crystal; space group; system; theory; remark; result
hydroxyl-covered β-Ga2O3(010) slab with 5.8 terminal and 5.8 bridging OH per nm² of surface; -; "O atom (in CH3O3S; bonded to S, and to Ga of the surface) of the adsorbed product of the step OH* + MeSO3H → O3SMe* + H2O, coverage 0.73 per nm²"; PBEsol ΔSCF on r²SCAN+rVV10 geometries; "not checked against measurements; the product may have lower forms"; O 1s binding energy minus that of O bonded to S in gaseous CH3SO3H -1.25 eV
chd adsorbed on Mo(110) precovered with 10.7 F per nm²; -; 1.12 nm² cell, chd: 1,3-cyclohexadiene; r²SCAN+rVV10//rev-vdW-DF2; "the same calculation in rev-vdW-DF2 missed its lab check on clean surfaces; the layer rearranges into a higher form than its reference, and a lower one may exist; the layer has a lower arrangement that the search missed"; "adsorbate binding energy (negative = attractive) -2.56 eV; ΔE_ads relative to the clean surface (positive = weaker adsorption) 0.48 eV"
ferroelectric orthorhombic HfO2; -; Si-on-Hf substitution next to an O vacancy, charge +1, spin 1/2, on the O site with 4 Hf at a mean 2.18 Å, about C1 symmetry, nucleus: Hf with 6 O at 2.03 to 2.23 Å, 3.48 Å from the atom with the most spin; HSE; the electron may be partly the host's own; "net spin within the atom's Voronoi cell 0.205 electrons; net s-electron spin within the atom's projector augmented-wave sphere 0.003 electrons; local p-channel spin population (PAW-sphere projection) 0.007 electrons; atomic d spin population ρ_d (PAW sphere) 0.086 electrons"
low-density a-InGaZnO4 (ρ = 4.75 g/cm³); -; O atom (neighbours Ga at 1.84 Å (which has 4 O), Zn at 1.94 Å (4 O), In at 2.12 Å (5 O)), defect-free, quenched sample 8, 1 eV broadening, energy scale calibrated to ZnO's measured peak; r²SCAN with a full core hole; "not checked against measurements; a learned potential made the glass"; "O K-edge absorption intensity at the top of peak 1 of 2 (as a cross section) 0.82 Mb; O K-edge XAS peak cross-section (peak 2 of 2) 0.92 Mb"
alpha-Al2O3; No. 167; Pt-on-Al substitution, charge -2, spin 1/2, about C1 symmetry, nucleus: O with 3 Al at 1.79 to 1.88 Å and 1 Pt at 2.12 Å, 2.12 Å from the atom with the most spin; r²SCAN on HSE06 geometries; "this charge is never the stable one; in a test radical the isotropic part was over 25% off the all-electron value"; "¹⁷O A_iso -60.8 MHz; axial component of the ¹⁷O hyperfine tensor, (A∥ − A_iso)/2 -16.7 MHz"
α-cristobalite SiO2(101) with 4.9 single Si-OH groups per nm²; -; "reaction O-VO(OiPr)2* + H2O + H2O → O-VO(OH)(OiPr)* + iPrOH + H2O (co-reactant's ligand exchange; following O-H* + VO(OiPr)3 → O-VO(OiPr)2* + iPrOH; the grafted V is bonded to one O of the surface), 1.63 nm² cell"; HSE06-D3(BJ)//r²SCAN+rVV10; not checked against measurements; "pre-reaction co-adsorption energy of both molecules, negative for binding -1.32 eV; energy of reaction between isolated reactants and isolated products 0.41 eV; energy change from the separated reactants to the separated products, at the energetically preferred site found 0.28 eV; reaction energy to the adsorbed product state, referenced to the separated reactants, before desorption -0.70 eV; energy cost of releasing both volatile products from the surface into the gas phase 1.11 eV"
Ru(0001) with no preadsorbed species; -; "band of the skeletal bend at CH bonded to two C and two Ru (mixed with the skeletal bend at CH bonded to two C and Ru; Ru-C stretch of CH bonded to two C and Ru; one mode per cell) at the reacting site after the step RuCp2 → Ru(C5H5)* + C5H5*, 1.0 nm² cell"; r²SCAN+rVV10; "such values missed their lab check in r2SCAN+rVV10; the product may have lower forms"; harmonic vibrational frequency 603 cm^-1
the aqueous cleavage of the Hf-N bond of HfF3-NHHf(OH)3 (a cluster model of the oxidised surface of a nitride of Hf) by HF with H3O⁺; -; 3 further explicit waters, etchant at 1 mol/L, its parts already together, a path on which the metal first binds the new group; LC-ωPBE-D3(BJ)/SMD//B3LYP-D4; "this method missed its lab check; the change with temperature is unreliable; the metal has fewer neighbors than in many solids, so may react far more easily than its film; the metal may hold too few waters; ωB97M-V's barriers on metals are below measured ones; forms with a further bridge, which can be much lower, were left out"; log10 of the per-bond transition state theory rate in s⁻¹ at 80 °C with 1 M preformed etchant complex 4.7
Pca2₁ HfO2 with 6.25% La on cation sites and compensating vacancies on 1.56% of O sites, dopants filling adjacent cation planes perpendicular to the b axis in turn; -; stress-free, Hf30La2O63 cell, uniform polarization reversal with the polar and spacer layers swapping roles; HSE06 on r²SCAN+rVV10 geometries; "not checked against measurements; may be too low, as this method's own top may lie elsewhere; another path to the same state is lower"; ferroelectric switching energy barrier 53.1 meV per formula unit
the gas-phase protolysis RhCl3 + CH3C(O)OH → Rh(CH3C(O)O)Cl2 + HCl; -; -; transition-state theory with Eckart tunneling on CCSD(T)//ωB97X-D3(BJ); "the same calculation in ωB97M-V missed its lab check on rates; a ground state's spin is unsure; needs a change of spin, so may be far slower; overstated, as the saddle lies below the reactants; its basis overbinds saddles with such heavy atoms, so the barrier is probably too low"; "log10 k_HPL (singlet pathway, T = 100 °C, k in cm³/molecule/s) -11.3; log10 k_HPL (singlet pathway, T = 200 °C, k in cm³/molecule/s) -12.1; log10 k_HPL (singlet pathway, T = 300 °C, k in cm³/molecule/s) -12.6; log10 k_HPL (singlet pathway, T = 400 °C, k in cm³/molecule/s) -12.9"
3C-SiC; -; Mg-on-Si substitution, net spin 2 μB at charge 0 and 1 μB at charge -1; HSE; -; "mass-weighted atomic displacement between the relaxed 0 and -1 charge states 0.81 amu^½ Å; largest atom displacement on changing charge state, 0/-1 0.05 angstrom"
reaction Al(C2H5)3* → Al(C2H5)2* + C2H5* on Al-terminated γ-TiAl(110) precovered with 8.8 CH3 per nm²; -; 1.37 nm² cell; harmonic transition-state theory on optB88-vdW//rev-vdW-DF2; "the same calculation in rev-vdW-DF2 missed its lab check on clean surfaces' barriers; the layer has a lower arrangement that the search missed; the surface itself rearranges; the search may have missed a lower arrangement of the layer; may include a further rebuilding of the surface; the layer is metastable; may be too fast, as any rise to the separated fragments isn't counted"; common logarithm of the reaction probability per surface collision from the gas phase at 300 °C, layer blocking not included -15.8
3C-SiC (F-43m) with Cd on 3.12% of the Si sites (1.5×10²¹ cm⁻³); -; periodic array of neutral dopants, at the undoped r2SCAN lattice, no spin-orbit coupling; r²SCAN; not checked against measurements; "CBM shift upon doping, with host-core alignment 0.186 eV; spectral weight P_Km(k) of the conduction band edge state 92 %; Cd share of the CB edge 4.0 %; E_c(minority spin) − E_c(majority spin) 0.024 eV"
initially bare Si(111), with adatoms and rest atoms (2×2), after adsorbing 7.8 F per nm²; -; removal of one surface atom as SiF2(g), 1.53 nm² cell; r²SCAN+rVV10; "not checked against measurements; a rebuilt layer, which a real surface needn't reach; an upper bound"; ΔE_removal at the most favorable site found, with any ligands drawn from the surface 2.38 eV
amorphous mixed oxide of indium, gallium and zinc in the atomic proportions 2:1:3; -; "In atom (bonded to 5 O; to 6 O without the defect; 2.48 Å from the defect) at an O vacancy holding two H (charge 0; as two H on metals; the missing O was bonded to 3 In and 1 Zn; nearest metals In at 2.0 Å, Zn at 2.3 Å, In at 2.5 Å, In at 2.5 Å and Zn at 2.6 Å)"; LAK on r²SCAN geometries; "such values missed their lab check, which had only other elements; a learned potential made the glass"; ¹¹⁵In NQCC (C_Q) 210 MHz
wurtzite GaN; -; Cd-on-Ga substitution next to a Zn-on-Ga substitution, net spin 2 μB at charge 0 and 1 μB at charge -1; HISS; such values missed their lab check; "relaxation energy in charge state 0, from the equilibrium geometry of charge state -1 0.48 eV; Huang–Rhys factor on the q = 0 potential energy surface, starting from the q = -1 structure 13; energy of the effective phonon mode at charge 0, 1D configuration coordinate for the 0/-1 transition 30 meV; relaxation energy in charge state -1, from the equilibrium geometry of charge state 0 0.63 eV; Huang–Rhys factor on the q = -1 potential energy surface, starting from the q = 0 structure 15; energy of the effective phonon mode at charge -1, 1D configuration coordinate for the 0/-1 transition 36 meV"
reaction Hf(NH2)Cp2Cl2* → HfCp2(NH)Cl2* + H* on Hf/N-terminated HfN(100); -; -; harmonic transition-state theory on r²SCAN+rVV10//rev-vdW-DF2; "the same calculation in rev-vdW-DF2 missed its lab check on barriers; an adsorbate's ring lies on the surface, and has nearly left its metal"; "log10 of the forward rate constant in s⁻¹ at 200 °C 4.2; log10 of the forward rate constant in s⁻¹ at 300 °C 5.7; log10 of the forward rate constant in s⁻¹ at 400 °C 6.7"
amorphous mixed oxide of indium, gallium and zinc in the atomic proportions 3:2:1; -; "Zn atom (neighbours O at 1.92, 1.95, 2.03, 2.05 and 2.37 Å; nearest metal Ga at 2.88 Å), defect-free, quenched sample 8"; LAK ΔSCF on r²SCAN geometries; "not checked against measurements; a learned potential made the glass"; Zn 2p core-level shift (CLS) from the mean Zn binding energy in the pristine film -0.13 eV
cubic Cu; No. 225; randomly distributed substitutional Sb on Cu sites, 2.9 per 100 lattice sites; GGA-PBEsol; -; "atomic RMSD from ideal lattice sites 0.08 angstrom; peak principal strain w.r.t. the perfect crystal of equal volume, any cell, error up to 2 percentage points 0.2 %"
C on Si's site near the interface of SiO2 on the polar faces of 4H-SiC; -; 1.3 Å into the amorphous SiO2 from interface 2, the C face, (000-1), of 4H-SiC against SiO2, at a site bonded to 4 O; HISS; "one site in one model; the same calculation in HSE06 missed its lab check"; effective correlation energy U for defect charge q = +1 -0.25 eV
near-interface trivalent silicon (two Si back bonds, one O back bond), HfSiO4 on Si(001); -; 0.6 Å into the Si from interface 2, the lower (001) face of Si against HfSiO4, total charge 0, reaction: Si-H + H2O → Si-OH + H2; r²SCAN; "one path at one site in one model; not checked against measurements"; "E_TS − E_IS 1.54 eV; reverse barrier 1.39 eV; energy of reaction (final minus initial state) 0.15 eV"
amorphous Si3N4 with surface NH2 (4.3 nm⁻²) and NH (4.3 nm⁻²); -; "band of the bend of NH bonded to two Si (mixed with the rock of CH3 bonded to N; antisymmetric Si-N stretch of NH bonded to two Si; one mode per cell) at the reacting site after the step N-H* + Hf(NMe2)4 → N-Hf(NMe2)3* + HNMe2, 1.2 nm² cell"; r²SCAN+rVV10; "such values missed their lab check in r2SCAN+rVV10; one small patch, and a learned potential made the glass; the product may have lower forms"; harmonic vibrational frequency 1097 cm^-1
amorphous mixed oxide of indium, gallium and zinc in the atomic proportions 1:3:2; -; "Ga atom (bonded to 4 O; 3.83 Å from the defect) at an O vacancy (charge 0; the missing O was bonded to 1 In and 2 Zn; nearest metals Zn at 1.8 Å, In at 1.8 Å, Zn at 1.8 Å, In at 3.4 Å and In at 3.4 Å)"; LAK on r²SCAN geometries; "such values missed their lab check; a learned potential made the glass"; ⁷¹Ga quadrupolar coupling constant C_Q 9.8 MHz
gas-phase formation of ReF5I and SiH2FI from ReF6 and SiH2I2 via ligand exchange; -; -; PBE0-D3(BJ)//ωB97X-D3(BJ); "not checked against measurements; strong spin-orbit coupling is left out"; heat of reaction ΔH at 298 K -40.9 kJ/mol
hexagonal Ti; No. 194; freestanding 1.11-nm-thick (10-11)-oriented thin film, 10 atomic layers, both faces Ti-terminated and cut 0.37 Å above the next layer, 300 K, current along [1-210]; RPBE on rescaled r²SCAN geometries; "not checked against measurements; functionals differ widely on its moments"; "width-normalised Sharvin conductance G_Sh/W 7.74 G₀/nm; area-specific ballistic conductance G_bal/A 0.532 ×10¹⁵ S/m²; ballistic conductance per area normalized to the bulk value 0.858; conductivity normalised by its bulk value at the same constant τ 0.581; max(G_up, G_down)/G_total in the ballistic limit 50 %"
outward diffusive transport of hydrogen at the stepped (211)-oriented Rh surface; -; the most weakly bound atom of an adsorbed layer of 15.5 H atoms/nm² (11 per cell), with the others left on the surface, from its most stable site up to 2.15 Å deep to that on the surface, no tunneling; BEEF-vdW + harmonic transition-state theory on rescaled rev-vdW-DF2 geometries and vibrations; not checked against measurements; "log₁₀(k/s⁻¹) at 200 °C 10.6; log₁₀(k/s⁻¹) at 300 °C 11.0; log₁₀(k/s⁻¹) at 400 °C 11.3"
reaction WH2Cp2(g) + 26 O3(g) → W(s) + 10 CO2(g) + 26 O2(g) + 6 H2O(g); -; -; ωB97M(2) with measured sublimation enthalpies; the same calculation in ωB97M-V missed its lab check; 298 K reaction enthalpy -105.24 eV
bare (111)-oriented iridium surface; -; ordered monolayer of C6H6O (R-OH → RO* + ½ H2, R = phenyl), 5.24 molecules per nm², 2 per cell; rev-vdW-DF2; -; "average number of bonds to the surface 1.5 per molecule; average O(molecule)–Ir(surface) bond distance 2.05 angstrom; adsorbate–surface C–Ir bond length 2.23 angstrom"
Al(C2H5)Cp adsorbed on Al-terminated D023-ZrAl3(110); -; -; optB88-vdW//rev-vdW-DF2; "the same calculation in rev-vdW-DF2 missed its lab check; some starts fell apart, so it may be short-lived"; formation energy, ΔE_form, using solid Al, CH4 gas and H2 gas as references 5.85 eV
monoclinic ZrO2; No. 14; Fe-on-Zr substitution, net spin 5 μB at charge -1 and 4 μB at charge -2; HSE; "the host also self-traps holes; such values missed their lab check"; emission FWHM at 0 K for hole capture in charge state -2 0.55 eV
a regular O atom (as a self-trapping site) near the interface of amorphous Al2O3 on amorphous InGaZn4O7; -; 3.0 Å into the amorphous Al2O3 from interface 1, at a site bonded to 2 Al; HSE; "one site in one model; shallow levels aren't counted"; "stable charge state at the VBM of amorphous InGaZn4O7 1 e; stable charge state with the Fermi level at the conduction band minimum of a-InGaZn4O7 0.00 e"
short-circuited capacitor of tetragonal P4mm PbZr0.5Ti0.5O3(001) with Co-terminated CoAl(001) electrodes; -; 16 cation planes thick, ending in (Zr,Ti)O2 below and PbO above, ordered alloy, CsCl-type CoAl strained to fit the film, abrupt single-domain model, polarized toward the top interface, at the interface that the polarization points away from; r²SCAN+rVV10; not checked against measurements; "areal density of Ti(film)–Co(electrode) contacts 12.6 per nm²; smallest interatomic separation between film-side Ti and electrode-side Co 2.89 angstrom; interatomic distance averaged over Ti(film)···Co(electrode) contacts 2.97 angstrom; areal density of Zr(film)–Al(electrode) contacts 3.1 per nm²; smallest interatomic separation between film-side Zr and electrode-side Al 3.44 angstrom; interatomic distance averaged over Zr(film)···Al(electrode) contacts 3.44 angstrom"